Computed values

Task: estimate the DFT-r2SCAN result for the (100) face of Ta3Al in Pm-3n, no. 223.
Answer: surface energy γ 2.47 J m-2

Task: estimate the DFT-r2SCAN result for La17Sn6RuO36 in P1.
Answer: heat of formation -2.99 eV per atom

Task: estimate the DFT-HSE06 result for Cs4SrBr6 in R-3c, no. 167.
Answer: calculated smallest valence-to-conduction band separation at the same k-point 5.57 eV

Task: estimate the the study of a defect (r2SCAN, along one configuration coordinate) result for a Cd-for-In substitution in InS in Pnnm, no. 58.
Answer: Huang-Rhys factor of the defect 18.5 and acceptor emission bandwidth at RT 0.38 eV